DFT results

Within the bands' velocities (r2SCAN, with PBEsol's spin-orbit correction), PtNbSi in Pnma is found to have a Drude plasma frequency from r2SCAN, SOC-corrected where applicable of 2.51 eV.
Al2AuTh in Cmcm (spin-orbit: if heavy) was studied in the bands' velocities (r2SCAN, with PBEsol's spin-orbit correction), where its Drude plasma frequency from r2SCAN, SOC-corrected where applicable equals 3.18 eV.
Within the bands' velocities (r2SCAN, with PBEsol's spin-orbit correction), Mo4ZrHf in F-43m is found to have a Drude plasma frequency from r2SCAN, SOC-corrected where applicable of 5.08 eV.
Within the bands' velocities (r2SCAN, with PBEsol's spin-orbit correction), Al3PtSc3Ge2 in P-62m is found to have a Drude plasma frequency from r2SCAN, SOC-corrected where applicable of 3.11 eV.